Computed values

In2GaAlAs3N (space group Pm) by DFT-LDA → ΔH_mix relative to In₂GaAlN₄ (Pm) and In₂GaAlAs₄ (Pm) 66.39 meV/atom